Simulation summary

We ran RPBE at r2SCAN's lattice on Ga on Si's site next to interstitial C in diamond cubic Si (Fd-3m) (charge -1, Cs symmetry, local vibrational mode: the highest of 3) and found that its harmonic vibrational frequency (64-site supercell, single k-point) is 1064 cm^-1.